Calculated properties

ZrN (Fm-3m, no. 225), Sc diffusion via vacancies, on the Zr sublattice, in a pair with one Zr vacancy by optB86b-vdW on r²SCAN geometries (remark: not checked against measurements) → solute–vacancy binding energy (positive = attractive) 0.01 eV
Ru2Al3 (I4/mmm, no. 139), Fe diffusion via vacancies, on the Ru sublattice, in a pair with one Ru vacancy by PBEsol on r²SCAN geometries (remark: not checked against measurements) → solute–vacancy binding energy (positive = attractive) 0.19 eV
RuSi (Pm-3m, no. 221), Ti diffusion via vacancies, on the Ru sublattice, in a pair with one Ru vacancy by PBEsol on r²SCAN geometries (remark: not checked against measurements) → solute–vacancy binding energy (positive = attractive) 0.12 eV
ScAl (Pm-3m, no. 221), Sb diffusion via vacancies, on the Sc sublattice, in a pair with one Sc vacancy by optB86b-vdW on r²SCAN geometries (remark: not checked against measurements; may not be converged with the cell's size; the host rearranges differently round the pair and the lone vacancy; in the lowest pair an atom of Al has filled the Sc vacancy and left its own site empty) → solute–vacancy binding energy (positive = attractive) 0.85 eV
HfC (Fm-3m), Zr migration by the vacancy mechanism, on Hf's site, paired with a vacancy of Hf by optB86b-vdW on r²SCAN geometries (remark: not checked against measurements) → solute–vacancy binding energy (positive = attractive) 0.06 eV
NiSi2 (Fm-3m, no. 225), Ga diffusion via vacancies, on the Si sublattice, in a pair with one Si vacancy by optB86b-vdW on r²SCAN geometries (remark: not checked against measurements) → solute–vacancy binding energy (positive = attractive) -0.08 eV
OsAl (Pm-3m, no. 221), Au diffusion via vacancies, on the Os sublattice, in a pair with one Os vacancy by optB86b-vdW on r²SCAN geometries (remark: not checked against measurements) → solute–vacancy binding energy (positive = attractive) 0.25 eV
Ta2AlC (P6_3/mmc, no. 194), Ag diffusion via vacancies, on the Al sublattice, in a pair with one Al vacancy by RPBE on r²SCAN geometries (remark: not checked against measurements) → solute–vacancy binding energy (positive = attractive) -0.10 eV